DFT results

WC predicts that B replacing C (B_C) (site 2 of 2) in Nb7C3N4 [P-6m2, hexagonal] (11.1% B) has a density of states within about 0.4 eV of the Fermi level of 0.508 states/eV per atom.

AM05 gives W replacing Mo (W_Mo) in niobium molybdenum silicide (Nb2MoSi2) [P4/mbm, tetragonal] (1 in 6) a density of states within about 0.4 eV of the Fermi level of 0.635 states/eV per atom.

DFT (PBEsol) gives a neutral Pd vacancy (6-fold site) in Sr3Pd8Au [C2/m] (36-atom cell) a density of states within about 0.4 eV of the Fermi level of 0.605 states/eV per atom.

hybrid DFT (HSE06) predicts that a neutral Zr antisite on the In site (Zr_In) in zirconium indium nitride (Zr3InN2) [P6_3/mmc, hexagonal] (36-atom cell) has a density of states within about 0.4 eV of the Fermi level of 0.329 states/eV per atom.